First-principles data

According to r2SCAN meta-GGA, Sr2IrCu3Ga4 in P-4m2 has a reflectance (450 nm) of 58 %, a reflectance (550 nm) of 65 %, a reflectance (633 nm) of 70 % and a reflectance (650 nm) of 71 %.
At the r2SCAN meta-GGA level, Hf4C2BiSe in P-6m2, hexagonal shows a colour CIELAB (L*) of 78, a colour CIELAB (a*) of -3, a colour CIELAB (b*) of 7 and a colour CIELAB (C*) of 8.